Calculated properties

BiI₆K₂Rb in No. 146 was studied in DFT (r2SCAN), where its lattice constant a equals 8.759 Å and its lattice constant c equals 22.67 Å. Within DFT (LDA), ThTi2O6 in C2/m (remark: doubtful: it includes the strain energy of another functional's geometry) is found to have an energy of formation of -3.7 eV per atom. In the lab, it shows a formation enthalpy of -3.5642 eV/atom (brannerite, drop solution calorimetry). ZrRhCuSi2 in I-4m2 was studied in DFT (LDA), where its density of states within about 0.2 eV of the Fermi level equals 0.510 states/eV per atom. A sheet of Tl5InS4 in C2/m (1 layer) was studied in HLE17, where its electron affinity equals 3.9 eV. A (11-20) film of Ba2AgSi (about 9 Å thick (on the ordered crystal's own axes), with Zn for the outermost Ag) was studied in HSE03, where its work function equals 2.6 eV. Within hybrid DFT (HSE06), Co₆Ru(101̄1) in No. 148 (t_film = 12.4 Å) is found to have a density of states within about 0.2 eV of the Fermi level of 0.305 states/eV per atom, a spin polarisation near the Fermi level of -30.56 % and a largest spin moment on one atom of 2.251 μB. The neutral N interstitial in La₄Si₃ in No. 220 (supercell size: 28 atoms, chemical potential limit: La-rich) was studied in DFT (r2SCAN), where its defect formation energy equals -1.1 eV. Al₈Si(101) in No. 139 (t_film = 3.6 Å) was studied in DFT (PBEsol), where its work function equals 4.5 eV. Within DFT (PBEsol), MoPt₅ in No. 189 is found to have a bulk modulus of 297 GPa. Within DFT (r2SCAN), AsPb₆Se₂Sn₂Te₅ in No. 160 (pair arrangement: intermediate) is found to have a lattice constant a of 8.890 Å, a lattice constant c of 44.77 Å and a shortest distance between the two As atoms of 6.356 Å. A neutral Sn vacancy in Mg2SnSiN4 in P2221 (32-atom cell, from the pure elements) was studied in DFT (r2SCAN), where its defect formation energy equals 7.2 eV. Within DFT (PBEsol), a neutral Ni-on-Pt antisite in PtNiCu6 in C2/m (32-atom cell) is found to have a density of states within about 0.4 eV of the Fermi level of 0.584 states/eV per atom.